Computed values

- gaseous InMe(NCO)⁺, singlet, cation of: (isocyanato)(methyl)indium: ωB97X-D3(BJ) In–C distance (center to ligand) 2.074 angstrom, d(In–N) 1.918 angstrom, angle between the In–C and In–N bonds 175 deg
- Rh (Fm-3m), V_Rh at the maximum of the generalized stacking fault energy curve for 1/6[11-2] slip on (111): r2SCAN relaxation volume far from the fault -5.0 Å3
- clean (0001) facet of Co, reaction Hacac → C5H7O2* + H* (by C-H scission; Hacac = acetylacetone (enol)), 0.84 nm² supercell: optB88-vdW//r2SCAN+rVV10 (remark: not checked against measurements) ΔE_rxn (separated reactants → adsorbed products, surface annealed) -1.22 eV
- Al substituting for Ti in a TiN(001)/monoclinic ZrO2(010)/TiN(001) stack carrying 5.5 extra O atoms per nm², 1.0 Å from the outermost atomic plane of the electrode at interface 1, coordinated by 5 N and 1 O, 9.2×10¹³ cm⁻²: PBEsol (remark: one site in one model; the defect moves or rebonds away from this site) qB(Al), the net Bader charge 2.47 e
- F-43m phase of GaAs with Mg-for-Ga substitution at 6.25% of the Ga positions (doping level 1.4×10²¹ cm⁻³), periodic dopants in charge state q = 0, undoped lattice parameters from r2SCAN, w/o SOC: TASK on r2SCAN geometries (remark: not checked against measurements) band velocity at EF normalised to the undoped value after correction for band folding by the dopant array 0.91, spectral weight retained by the unfolded band at EF 88 %, contribution of magnesium orbitals to the band on the Fermi surface (FS) 1.0 %, host band weight on the substitution site before doping (at the Fermi surface) 1.7 %
- WC (P-6m2), substrate-free layer, 1.85 nm thick, parallel to the (0001) plane, 13 atomic layers thick, W-terminated top and bottom, current in the [11-20] direction at 300 K: RPBE on rescaled r2SCAN geometries (remark: not checked against measurements) conductance per unit width in the ballistic limit 8.14 G₀/nm, G_ballistic/A 0.339 ×10¹⁵ S/m², conductance per unit cross section relative to bulk in the ballistic limit 1.23, conductivity ratio σ/σ_bulk assuming equal, constant relaxation times 1.26
- CH3CH(CH3)CH(CH3)CH3* on Ru(10-15): r2SCAN+rVV10//rev-vdW-DF2 (remark: the same calculation in rev-vdW-DF2 missed its lab check) E_ads (negative if bound) -1.21 eV, formation energy with CH4(g) and H2(g) as reference states 2.38 eV
- hydroxylated monoclinic ZrO2(-111), with 2.3 terminal OH, 2.3 bridging OH and 2.3 H2O per nm², reaction O-H* + HfCl4 → O-HfCl3* + HCl (first ligand exchange), 1.33 nm² supercell: HSE06-D3(BJ)//r2SCAN+rVV10 (remark: r2SCAN+rVV10 missed its lab check on barriers; a higher saddle may lie on the way; a lower path may exist; other bonds change too) barrier height ΔE‡ referenced to the adsorbed reactant state 1.60 eV
- clean (110) facet of W, methoxo(methyl)bis(methylcyclopentadienyl)hafnium adsorbed on a full inhibitor layer of acetic acid (bound by AcOH → C2H3O2* + ½ H2; 7.4 per nm²), less one molecule per cell,, 1.48 nm² supercell, gas pressure 10 Pa: transition-state theory on optB88-vdW//r2SCAN+rVV10 (remark: not checked against measurements; with estimated vibrations) log10 of the equilibrium site occupancy (fraction of sites) by the intact molecule at 250 °C, neglecting reactions -8.7
- Mo2C (Pbcn), Ni diffusion by exchange with a vacancy, on the Mo site, paired with a V_Mo, axes a < c < b: RPBE on r2SCAN geometries (remark: not checked against measurements; a lower path may be missing; activation energies built on it missed their lab check) migration energy along [001] 2.79 eV, upper bound on the migration barrier within the (010) plane 2.79 eV, upper bound on the migration barrier for three-dimensional diffusion 2.86 eV, peak energy of the highest impurity–vacancy exchange step, measured from the most strongly bound impurity–vacancy pair 1.56 eV
- polar orthorhombic (Pca21) HfO2 with Ti on 3.12% of the cation sites, σ = 0, Hf31TiO64 SQS (one configuration), lowest path found for P reversal of 32 f.u., no constraint on the path: LDA (remark: not checked against measurements) barrier height for polarization switching 58.3 meV per formula unit
- amorphous HfO2 with 6.7 OH/nm², reaction MoO2Br2 → MoO2Br* + Br*, 1.19 nm² supercell: rev-vdW-DF2//r2SCAN+rVV10 (remark: not checked against measurements; one patch of a glass that a learned potential made; other bonds change too) final-state energy with products adsorbed, relative to reactants at infinite separation -1.37 eV
- amorphous Si28B24N54C8H10 cell representing SiBCN with 8 at.% H, one CO molecule, static structure, most stable location in one simulation box, center-to-nearest-atom distance in undisturbed glass: 2.75 Å, shortest contact: C···Si 2.05 Å: r2SCAN+rVV10 (remark: the glass is a bond-switching model; bonds of the glass change; for the intact gas, which may also react with the glass; counted from a lower form of the glass) atoms-in-molecules (AIM) net molecular charge -0.14 e, internuclear distance of the molecule's bond 1.137 angstrom, greatest distance moved by any atom of the glass 0.71 angstrom, strain energy of the glass network 0.44 eV
- the reaction SiH3Cl* → SiH3* + Cl* on Co/Si-terminated CoSi(100): harmonic transition-state theory on r2SCAN+rVV10//rev-vdW-DF2 (remark: the same calculation in rev-vdW-DF2 missed its lab check on barriers; it probably has a faster way to split; the slab's lower magnetic state isn't used) log10 k_fwd (s⁻¹) at 200 °C 8.2, log10 k_fwd (s⁻¹) at 300 °C 9.1, log10 k_fwd (s⁻¹) at 400 °C 9.6, log10 of the backward rate constant in site⁻¹ s⁻¹ at 300 °C and unit coverages 7.5, log10 of the reaction probability per gas-surface collision at 300 °C 0.0
- NiSi (Pnma), Co diffusion by exchange with a vacancy, Si sublattice, paired with V_Si, lattice parameters b < a < c: r2SCAN (remark: not checked against measurements) binding energy of the solute–vacancy pair (positive values mean binding) -0.21 eV
- polar orthorhombic HfO2 (space group 29) with cation-site Al at 6.25% and compensating O vacancies on 1.56% of the O sublattice, coherently strained (001) film, 0% biaxial, disorder represented by one Hf30Al2O63 quasirandom cell, single ferroelectric domain, 1-axis long, 3-axis parallel to the fluorite-referenced polarization: LDA (remark: not checked against measurements) C44 75 GPa, C55 73 GPa, C66 114 GPa
- c-BN, O replacing N, spin state with total moment 1 μB for defect charge 0 and 0 μB for defect charge -1: HISS (remark: one charge is never the lowest (negative U); such values missed their lab check) E(q = 0, Req of q = -1) − E(q = 0, Req of q = 0) 2.18 eV, Huang–Rhys S of the final charge state 0 after a vertical transition at the geometry of charge state -1 22, ħΩ (charge 0, 0/-1 configuration coordinate) 98 meV, E(q = -1, Req of q = 0) − E(q = -1, Req of q = -1) 1.39 eV, Huang–Rhys S of the final charge state -1 after a vertical transition at the geometry of charge state 0 13, ħΩ (charge -1, 0/-1 configuration coordinate) 107 meV
- amorphous InGaZnO4 (cooled at 270 K/ps), Ga atom (bonded to 5 O; 3.43 Å from the defect) at interstitial H (charge -1; as H on metal; nearest metals Ga at 1.7 Å, In at 2.3 Å, Ga at 2.5 Å, Ga at 2.6 Å and Zn at 3.1 Å): LAK on r2SCAN geometries (remark: such values missed their lab check; a learned potential made the glass; usually not the lowest form at this charge) ⁷¹Ga quadrupole coupling C_Q (eQV_zz/h) 22.9 MHz
- amorphous SiO2 with 4.1 OH/nm², HfCl4 adsorbed on a full inhibitor layer of 2,2,6,6-tetramethyl-3,5-heptanedione (enol) (bound by Hthd + OH* → C11H19O2* + H2O; 1.4 per nm²), less one molecule per cell,, 1.45 nm² supercell: r2SCAN+rVV10 (remark: one patch of a glass that a learned potential made; the slab has a lower form) d_min(Cl_molecule–H_surface) 2.27 angstrom, d_min(Hf_molecule–O_surface) 2.26 angstrom, precursor Hf height above the top non-hydrogen atom of the undisturbed layer -2.3 angstrom, Bader net charge of the adsorbate -0.07 e
- attack of HF2⁻ in water that breaks the Si-Si bond of Si(OSiH3)(SiH3)2-SiH3 (a model cluster for native-oxide-covered silicon), extra explicit H2O: 3, etchant: 1 mol/L, pathway: direct, no adduct: LC-ωPBE-D3(BJ)/SMD//B3LYP-D4 (remark: this method missed its lab check; the change with temperature is unreliable; B3LYP-D4 and ωB97M-V disagree, so the saddle may be misplaced; a lower path may exist) base-10 logarithm of the per-bond Eyring rate in s⁻¹ at 80 °C and an etchant concentration of 1 mol L⁻¹ -6.5
- H at the coincidence interface of Cu(111) with Ta-terminated rock-salt TaN(111), one solute atom per 0.72 nm², matched at 13:9 surface cells, rotated by 13.9°, TaN strained by -2.3% and -2.3%: RPBE (remark: the same calculation in r2SCAN missed its lab check; an idealized interface, with no sites tried inside the TaN; the partner has distorted; the conductor would break within itself first) Rice-Wang change in work of separation per solute atom, solute on the Cu fracture surface (negative if embrittling) -0.08 eV
- gas-phase dissociative electron attachment e⁻ + SiCl(OEt) → SiCl⁻ + OEt: PBE0-D3(BJ)//ωB97X-D3(BJ) (remark: not checked against measurements; a structure keeps a stray imaginary mode) thermochemical onset at 0 K 3.24 eV
- conversion of adsorbed CH3CH(CH3)NC(CH3)N and adsorbed oxygen into adsorbed CH3C(CH3)NC(CH3)N and adsorbed OH on Cu(111): optB88-vdW//rev-vdW-DF2 (remark: the same calculation in rev-vdW-DF2 missed its lab check) ΔE‡ from the separately adsorbed reactants 0.97 eV
- Ga vacancy near the interface of Al2O3 on GaN(0001), d = 6.1 Å from interface 1 into GaN, (0001) Ga-face of GaN abutting Al2O3, NN: 4 N: HSE06 (remark: one site in one model; the defect moves or rebonds away from this site; this method missed its lab check) thermodynamic charge-state transition energy (+4/+3) from the valence band top of GaN 0.09 eV, (+4/+3) charge transition level below the CBM of GaN 3.12 eV, +4/+3 CTL referenced to the VBM of amorphous Al2O3 0.46 eV, trap level (+4/+3) below EC of a-Al2O3 4.98 eV, thermodynamic charge-state transition energy (+3/0) from the valence band top of GaN 0.87 eV, (+3/0) charge transition level below the CBM of GaN 2.34 eV
- Si(OH)3-NH2 + H3O⁺ acid hydrolysis reaction in water (Si–N cleavage, silicon nitride cluster model), no further explicit waters, etchant at 1 mol/L, associative path: r2SCAN-D4/SMD//B3LYP-D4 (remark: this method missed its lab check; with so few waters the separated reactants lie too high, so the etchant seems too reactive; ωB97M-V's Si-N barriers are far below those from measured etch rates) effective activation Gibbs energy at 25 °C (maximum rise above the lowest preceding minimum, reactants included) 73.2 kJ/mol, base-10 logarithm of the per-bond Eyring rate in s⁻¹ at 25 °C and an etchant concentration of 1 mol L⁻¹ 0.0
- an adlayer of atomic Ta on Si-terminated TaSi2(10-12), 1.53 nm² cell: RPBE//rev-vdW-DF2 (remark: not checked against measurements; at best metastable in rev-vdW-DF2; lies above a mixture of thinner and denser layers in rev-vdW-DF2; may be far too high, as forms that rebuild the surface were set aside) adlayer formation energy per adsorbate at 7.9/nm², with bulk Ta as the reference state 0.46 eV
- phosphosilicate glass with one P to eight Si (modelled as Si32P4O74), one Ne atom, at one cell's bottleneck, in a ring of 6 Si and 6 O atoms, centred 2.25 Å from the nearest atom of the undisturbed glass, closest contact Ne to O 2.46 Å: rev-vdW-DF2 on r2SCAN+rVV10 geometries (remark: not checked against measurements; the glass is a bond-switching model; the top is approximate, as no saddle converged) permeation barrier (highest point on the lowest-barrier path through the glass, relative to the free gas) 0.65 eV, diffusion energy barrier ΔE_diff (top of the easiest pathway through the glass, with the lowest-energy site as zero) 0.74 eV
- gas-phase reaction SiCl3N(C(CH3)(NCH(CH3)2))(CH(CH3)2) → CH3CH(CH3)NC(CH3)NC(CH3)CH3 + SiHCl3: transition-state theory on ωB97M(2)//PBE0-D3(BJ) with Lindemann falloff (remark: the same calculation in ωB97M-V missed its lab check on main-group rates) log10(k_uni/s⁻¹) at 300 °C, 100 Pa N2 buffer gas -7.9
- silicon dangling bond back-bonded to one oxygen and two germanium atoms near the interface of HfO2/SiO2 on Si0.75Ge0.25(001) biaxially strained to match silicon, 0.4 Å into the Si0.75Ge0.25 from interface 4, the lower (001) face of Si0.75Ge0.25 against SiO2, total charge 0, reaction: Si-H + HF → Si-F + H2: r2SCAN + transition-state theory with a kT/h prefactor (remark: one path at one site in one model; the products have a lower arrangement; not checked against measurements) log10 k_−1 (k_−1 in s⁻¹, reverse step, ZPE-corrected) at 125 °C -18.4, log10 k_−1 (k_−1 in s⁻¹, reverse step, ZPE-corrected) at 400 °C -5.4
- the aqueous cleavage of the Si-N bond of Si(SiH3)(NH2)2-NHSiH3 (a cluster model of silicon-rich nitride) by HF, 3 further explicit waters, etchant at 1 mol/L, associative path: ωB97M-V/SMD//B3LYP-D4 (remark: this method missed its lab check; probably overstates the barrier, as another protonated group would leave first; ωB97M-V's Si-N barriers are far below those from measured etch rates) gas-phase electronic energy term in the Gibbs free energy barrier ΔG‡ at 25 °C 48.2 kJ/mol, continuum solvation contribution to ΔG‡ at 25 °C 17.9 kJ/mol, zero-point energy contribution to the Gibbs free energy of activation at 25 °C 1.2 kJ/mol, thermal enthalpy term ΔH‡_therm of the Gibbs energy of activation at 25 °C -4.4 kJ/mol, activation entropy term −TΔS‡ at 25 °C 9.6 kJ/mol
- second TS in the aqueous Ge-O bond-breaking reaction between HF and the Ge(OH)2F-OGe(OH)3 cluster model of GeO2, 3 further explicit waters, etchant at 1 mol/L, associative path; at this point: H transfer: B3LYP-D4/C-PCM Ge–O distance to the leaving group 1.809 angstrom, imag. freq. (abs. value) 554 cm⁻¹
- clean (100)-oriented TiN surface, tricarbonyl(cycloheptatriene)molybdenum adsorbed on a full inhibitor layer of butanethiol (bound by BuSH → C4H9S* + ½ H2; 5.6 per nm²), less one molecule per cell,, 1.78 nm² supercell, gas pressure 10 Pa: transition-state theory on optB88-vdW//r2SCAN+rVV10 (remark: not checked against measurements; the reference layer relaxed to a lower form; with estimated vibrations) log10 of the equilibrium site occupancy (fraction of sites) by the intact molecule at 250 °C, neglecting reactions -7.8